Task: estimate the r2SCAN+rVV10 with HSE06 band edges result for a Te vacancy defect in AlCdCuTe3 in Cm, no. 8 (lattice site 2a (0.83 0 0.61), growth environment most favourable for its incorporation) (remark: further charges may be stable).
Answer: defect formation energy with EF halfway between the VBM and CBM 2.49 eV

Q: What does r2SCAN give for the (10-11) surface of Cu2NiMn3O8 in R-3m (ending in half a plane of Mn over Cu, from the bulk band edges)?
A: The ionization potential is 3.97 eV.

Task: estimate the r2SCAN result for a neutral Ir vacancy defect in Al3IrY10 in P6_3/mmc, no. 194 (in the iridium-rich limit).
Answer: defect formation energy 3.21 eV

Q: What does r2SCAN give for an isolated S solute atom in fluorite-type Al2Au (remark: it replaces Au)?
A: The enthalpy of dissolution per solute atom at saturation is 1.84 eV and the volume change ΔV is 0.0 Å³ per solute atom.

Task: estimate the r2SCAN+rVV10 with HSE06 band edges result for Se vacancy in BaGa2Se4 in Cccm (site 8l at 0.24 0.91 0).
Answer: emission linewidth at 300 K for electron capture by the +1 charge state 0.55 eV

Q: What does HSE06 give for a N-for-O substitution in AuOF in R-3, no. 148?
A: The acceptor ionization energy (0/-) is 2.68 eV and the charge-state transition level (0/-) under the CBM is 0.55 eV.

Q: What does r2SCAN give for a single Cu ↔ Sb site swap in cuprostibite (Cu2Sb) (charge: 0)?
A: The formation energy of a close antisite pair is 1.41 eV.

Q: What does r2SCAN with HSE06 band edges give for Cl vacancy in Ca2(C2O4)Cl2·2H2O in C2/m (in equilibrium with the phases into which the crystal would decompose) (remark: further charges may be stable)?
A: The defect formation energy with EF halfway between the VBM and CBM is 1.35 eV.